First-principles data

| Compound | Space group | Case | Method | Remark | Enthalpy of formation [eV atom⁻¹] |
|---|---|---|---|---|---|
| YScN₂ | P3̄m1 | - | PET-OMat-S (machine-learned potential) | - | -1.83 |
| ordered Mg₀.₅Cd₀.₅O | P4/mmm | - | rev-vdW-DF2 | - | -1.67 |
| Ba2ZrSnO6 | P4/mmm | - | optB88-vdW | doubtful: it includes the strain energy of another functional's geometry | -3.12 |
| HfTi₂C₃ | C2/m | - | LDA | doubtful: it includes the strain energy of another functional's geometry | -0.89 |
| WMoGeSi₃ | Cm | - | AM05 | doubtful: it includes the strain energy of another functional's geometry | -0.46 |
| SnC₂O₆ | C222 | - | SevenNet-0 (machine-learned potential) | - | -0.99 |
| InGaSeTe | R3m | - | optB88-vdW | - | -0.41 |
| TiZrSe₂Te₂ | Pm | - | optB88-vdW | - | -1.12 |
| PtPdGeSi | P2₁/m | - | PBE | - | -0.53 |
| SrMnC₂O₆ | R3̄m | - | PBE+U | - | -2.30 |
| CeNi4Si | Cmmm | - | MACE-MPA-0 (machine-learned potential) | - | -0.59 |
| GeAsSe | - | 2D sheet | PET-OMAD-S (machine-learned potential) | - | -0.12 |